DFT (PBEsol) predicts that ScNbO4 (C2/c) (on the lattice of LuNbO4) (remark: without LO-TO splitting) has a highest zone-center phonon frequency of 764 cm-1.
GFN1-xTB (tight binding) gives GeSi3C4 (P-4m2) a calculated band gap of 2.06 eV.
HSE06 hybrid DFT gives Bi₂O₂Se (I4/mmm) (+1.5% biaxial strain in the (110) plane) a calculated smallest direct gap of 2.020 eV, an energy relative to the unstrained cell of 4.017 meV/atom and a mean in-plane stress, positive in tension of 2.452 GPa.
MGGAC gives ZnLiCsF₆ (P312) (+4.5% shear strain between [11-20] and [1-100]) a density of states within about 0.2 eV of the Fermi level of 1.120 states/eV per atom.
r2SCAN+D3(BJ)-ATM gives Rb3Ag2I5 (Immm) a volume of 38.8 Å³/atom.
DFT (PBEsol) predicts that La3Sn (I4/mmm) has a density of states within about 0.2 eV of the Fermi level of 1.266 states/eV per atom, a mean Fermi velocity of 3.738 10⁵ m/s, a shear modulus (Hill average) of 24.66 GPa, a Young's modulus (Hill average) of 62.93 GPa, an elastic constant C11 of 71.55 GPa and an elastic constant C12 of 51.27 GPa.
B3LYP predicts that BaO (P4₂/mnm) has a calculated band gap of 3.24 eV. In the lab, BaO (Fm-3m) shows a band gap of 4.2 eV (single crystal).
r2SCAN meta-GGA gives CaCdAl4 (F-43m) a density of 3.551 g/cm³, a mean distance to the nearest neighbour of 2.937 Å, a lattice constant a of 7.868 Å and a mean distance from the Cd site to its 16 nearest neighbours of 3.299 Å.
HSE06 hybrid DFT predicts that HgCd₂S₂Te (P3m1) has a bulk modulus of 50 GPa.
rMS-RPBEl gives dhcp Pd (-1.6% uniaxial strain along [11-20]) a calculated band gap of 0.00 eV. Experimentally, unstrained Pd (Fm-3m) has a band gap of 0 eV (a metal, no gap).
r2SCAN+D3(BJ) gives TiZrBr₈ (P2) (on the lattice of HfZrBr8) a lowest optical phonon at the zone centre (negative if imaginary) of 27.12 cm⁻¹.
r2SCAN+SOC predicts that Heusler SnRu₂Hf has a density of states within about 0.2 eV of the Fermi level of 0.100 states/eV per atom.